DFT results

Compound, Functional, Remark, Result
InGaO3(0001) [P6_3/mmc]/MoS2(0001) [R3m] stack, r2SCAN+rVV10 with HSE06 band edges, -, valence offset (film less substrate) -3.83 eV; conduction offset (film less substrate) -1.94 eV
R-3m GeSb2Te4(0001) on P2/c YTaO4(001), r2SCAN+rVV10 with HSE06 band edges, -, valence offset (film less substrate) 3.50 eV
TlSe(100) [I4/mcm]/Ge(111) [Fd-3m] stack, r2SCAN+rVV10 with HSE06 band edges, -, valence offset (film less substrate) -0.44 eV; conduction offset (film less substrate) -0.59 eV
Ta2O5(100) [C2/c]/Cu3VS4(110) [P-43m] stack, r2SCAN+rVV10 with HSE06 band edges, -, valence offset (film less substrate) -3.64 eV; conduction offset (film less substrate) -0.96 eV
GaSb(110) [F-43m]/ZnSnSb2(110) [I-42d] stack, HSE06 hybrid DFT, not checked against measurements, valence offset (film less substrate) -0.08 eV; conduction offset (film less substrate) 0.21 eV
GaAs(110) [F-43m]/GeO2(110) [P4_2/mnm] stack, r2SCAN+rVV10 with HSE06 band edges, -, valence offset (film less substrate) 2.60 eV; conduction offset (film less substrate) 0.16 eV
Ge(110) [Fd-3m]/SiGe(110) [F-43m] stack, HSE06 hybrid DFT, not checked against measurements, valence offset (film less substrate) 0.39 eV; conduction offset (film less substrate) 0.08 eV
Lu2Ti2O7(110) [Fd-3m]/ZnAl2S4(110) [Fd-3m] stack, r2SCAN+rVV10 with HSE06 band edges, -, valence offset (film less substrate) -1.65 eV; conduction offset (film less substrate) -0.79 eV